Computed values

VNb4O12 [P1], neutral F at an interstitial site (F_i), simulation box of 34 atoms by DFT-PBEsol -> net μ_spin per cell 1 μ_B, highest spin magnetic moment among all atomic sites 0.655 μ_B